Computed values

GGA-PBEsol predicts that As1 Cd1 Cs1 in P4/nmm, No. 129 has an elastic stiffness constant C<sub>33</sub> of 23.37 GPa, an elastic stiffness constant C<sub>44</sub> of 10.23 GPa, a polycrystalline Poisson's ratio ν (Hill average) of 0.221, a v<sub>L</sub> (polycrystal) of 2.606 km s⁻¹, a polycrystalline transverse sound velocity of 1.559 km s⁻¹ and a Debye characteristic temperature from elastic data of 164.3 K. GGA-PBEsol predicts that Cl6 Na1 V1 in R-3, No. 148 has an elastic stiffness constant C<sub>33</sub> of 31.08 GPa, an elastic stiffness constant C<sub>44</sub> of 4.53 GPa, a polycrystalline Poisson's ratio ν (Hill average) of 0.288, a v<sub>L</sub> (polycrystal) of 2.133 km s⁻¹, a polycrystalline transverse sound velocity of 1.164 km s⁻¹ and a Debye characteristic temperature from elastic data of 130.7 K. GGA-PBEsol predicts that SrNiGaGe2 in I4mm has an elastic stiffness constant C<sub>33</sub> of 142.6 GPa, an elastic stiffness constant C<sub>44</sub> of 42.70 GPa, a Drude plasma energy ħω_p averaged over directions of 4.331 eV, an ab-plane unscreened plasma frequency of 4.129 eV, a c-axis unscreened plasma energy of 4.709 eV and a product of resistivity and electron mean free path, averaged over directions of 18.67 10⁻¹⁶ Ω m². GGA-PBEsol gives V2CuSi in P4/mmm an elastic stiffness constant C<sub>33</sub> of 327.8 GPa, an elastic stiffness constant C<sub>44</sub> of 140.3 GPa, a Drude plasma energy ħω_p averaged over directions of 4.808 eV, an ab-plane unscreened plasma frequency of 5.063 eV, a c-axis unscreened plasma energy of 4.252 eV and a product of resistivity and electron mean free path, averaged over directions of 10.04 10⁻¹⁶ Ω m². GGA-PBEsol gives S2 Te1 Zn3 in I-4m2, No. 119 an elastic stiffness constant C<sub>33</sub> of 88.17 GPa, an elastic stiffness constant C<sub>44</sub> of 37.82 GPa, a polycrystalline Poisson's ratio ν (Hill average) of 0.310, a v<sub>L</sub> (polycrystal) of 4.649 km s⁻¹, a polycrystalline transverse sound velocity of 2.440 km s⁻¹ and a Debye characteristic temperature from elastic data of 290.3 K. GGA-PBEsol gives Hf1 Ni6 Sn1 in P4/mmm, No. 123 an elastic stiffness constant C<sub>33</sub> of 280.4 GPa, an elastic stiffness constant C<sub>44</sub> of 119.8 GPa, a polycrystalline Poisson's ratio ν (Hill average) of 0.293, a v<sub>L</sub> (polycrystal) of 5.447 km s⁻¹, a polycrystalline transverse sound velocity of 2.949 km s⁻¹ and a Debye characteristic temperature from elastic data of 423.0 K. GGA-PBEsol predicts that Ag1 Li1 O4 S1 in I-4, No. 82 has an elastic stiffness constant C<sub>33</sub> of 57.06 GPa, an elastic stiffness constant C<sub>44</sub> of 13.47 GPa, a polycrystalline Poisson's ratio ν (Hill average) of 0.387, a v<sub>L</sub> (polycrystal) of 4.177 km s⁻¹, a polycrystalline transverse sound velocity of 1.793 km s⁻¹ and a Debye characteristic temperature from elastic data of 251.2 K. GGA-PBEsol gives Pd2 Ta3 in I4/mmm, No. 139 an elastic stiffness constant C<sub>33</sub> of 288.0 GPa, an elastic stiffness constant C<sub>44</sub> of 109.5 GPa, a Drude plasma energy ħω_p averaged over directions of 5.119 eV, an ab-plane unscreened plasma frequency of 5.701 eV, a c-axis unscreened plasma energy of 3.690 eV and a product of resistivity and electron mean free path, averaged over directions of 9.503 10⁻¹⁶ Ω m². GGA-PBEsol predicts that Lu2 Na1 Nb1 O6 in R3, No. 146 has an elastic stiffness constant C<sub>33</sub> of 152.4 GPa, an elastic stiffness constant C<sub>44</sub> of 52.61 GPa, a polycrystalline Poisson's ratio ν (Hill average) of 0.280, a v<sub>L</sub> (polycrystal) of 5.075 km s⁻¹, a polycrystalline transverse sound velocity of 2.803 km s⁻¹ and a Debye characteristic temperature from elastic data of 395.0 K. GGA-PBEsol gives Pd2 Re1 Ti3 in P4/mmm, No. 123 an elastic stiffness constant C<sub>33</sub> of 188.8 GPa, an elastic stiffness constant C<sub>44</sub> of 75.09 GPa, a polycrystalline Poisson's ratio ν (Hill average) of 0.376, a v<sub>L</sub> (polycrystal) of 5.064 km s⁻¹, a polycrystalline transverse sound velocity of 2.257 km s⁻¹ and a Debye characteristic temperature from elastic data of 306.5 K. GGA-PBEsol predicts that In1 Se2 Y1 in R3m, No. 160 (remark: doubtful: it relaxed to a cell whose proportions differ from the given one's by over 8%) has an elastic stiffness constant C<sub>33</sub> of 82.90 GPa, an elastic stiffness constant C<sub>44</sub> of 20.08 GPa, a polycrystalline Poisson's ratio ν (Hill average) of 0.281, a v<sub>L</sub> (polycrystal) of 3.558 km s⁻¹, a polycrystalline transverse sound velocity of 1.963 km s⁻¹ and a Debye characteristic temperature from elastic data of 216.2 K. vdW-DF-cx gives SnBi4Se7 in P-3m1 an elastic stiffness constant C<sub>33</sub> of 64.03 GPa, an elastic stiffness constant C<sub>44</sub> of 40.56 GPa and a polycrystalline Poisson's ratio ν (Hill average) of 0.258.